Calculated properties

Ga2TeF4 (P21) | r2SCAN+rVV10 | energy of formation: -2.28 eV per atom